Task: estimate the r²SCAN result for NdNiP in P6<sub>3</sub>/mmc.
Answer: mean Bader charge on neodymium atoms 1.61 e, mean Bader charge on nickel atoms -0.39 e and mean Bader charge on phosphorus atoms -1.22 e

Q: What does r²SCAN give for V<sub>2</sub>MoPt in P4/mmm?
A: The 400–700 nm absorption cross section per volume of a sphere in water in the small-particle limit is 9.0 μm²/μm³ and the 700–1350 nm absorption cross section per volume of a sphere in water in the small-particle limit is 3.8 μm²/μm³.

Q: What does r²SCAN give for Sr<sub>2</sub>YZn<sub>4</sub>Si<sub>4</sub> in Immm?
A: The Y 4d electron count per atom (filled states) is 2.3, the occupied Y 4d band center relative to the Fermi level is -2.16 eV, the Zn 3d electron count per atom (filled states) is 9.9, the occupied Zn 3d band center relative to the Fermi level is -7.75 eV, the Si 3p electron count per atom (filled states) is 3.8 and the occupied Si 3p band center relative to the Fermi level is -2.89 eV.

Task: estimate the r2SCAN shifted to the HSE06 gap result for CaBeTeO<sub>5</sub> in C2/c.
Answer: energy at which direct absorption first reaches 1 per micrometre 5.11 eV, calculated absorption threshold measured from the band-gap energy 0.53 eV, energy at which direct absorption first reaches 10 per micrometre 5.57 eV, optical absorption coefficient for vertical transitions at a wavelength of 589 nm 0.00 per μm and theoretical maximum power conversion efficiency of a 0.5 μm thick solar cell from direct absorption 0.0 %